Calculated properties

- Ru4Al3B2 in No. 123: HSE06 with spin–orbit coupling thermoelectric power of the undoped crystal at 600 K 1 μV K⁻¹, thermoelectric power of the undoped crystal at 900 K 3 μV K⁻¹